Computed values

- rutile-type TiO2 with 2 substitutional Al on the Ti sublattice and 1 vacancy on the O sublattice per 8-formula-unit cell, most stable candidate in the search, -2% biaxially strained (110) layer with Cm symmetry, rutile prototype axes with b ≥ a, monodomain at 0 K with no strain relaxation: r²SCAN+rVV10 with PBEsol's Born charges and ε∞ (remark: this method missed its lab check; undoped rutile TiO2 comes out much too soft) smallest principal value of the zero-frequency dielectric tensor 20.2, middle eigenvalue of ε_static 23.2, max. principal static k-value 36.5